HSE predicts that vanadium (V, which isn't a vacancy) on Hf's site in monoclinic HfO2 (P21/c) (charge -2, spin 3/2, about C1 symmetry, nucleus: V with 6 O at 2.04 to 2.29 Å, part of the defect and with the most spin) has a net spin on the atom (in its Voronoi cell) of 2.697 electrons, a net s spin on the atom (in its PAW sphere) of 0.013 electrons, a net p spin on the atom (in its PAW sphere) of 0.014 electrons and a net d spin on the atom (in its PAW sphere) of 2.609 electrons.

HSE gives a defect pair of beryllium replacing silicon and vanadium replacing silicon in 4H-CSi (4H polytype, charge -2, spin 1/2, on the hexagonal site of Si and the quasi-cubic site of Si, about Cs symmetry, nucleus: Si with 4 C at 1.85 to 1.89 Å, 2.96 Å from the atom with the most spin, mean of 2 alike) a net spin on the atom (in its Voronoi cell) of 0.007 electrons, a net s spin on the atom (in its PAW sphere) of 0.003 electrons and a net p spin on the atom (in its PAW sphere) of 0.004 electrons.